In3PAsSb (P3m1) | DFT (LDA) | formation energy -0.14 eV per atom
CrTe₂, 2D slab, uniaxially strained in-plane by +4%, normal to a shortest lattice vector, remaining dimensions unchanged | DFT (PBEsol) | calculated band gap 0.00 eV
orthorhombic Pb₄SSe₂Te (No. 47) | DFT (PBEsol) | bulk modulus 53 GPa
Ge5SiN8 (I-4) | DFT (LDA) (remark: without LO-TO splitting) | highest zone-center phonon 882 cm⁻¹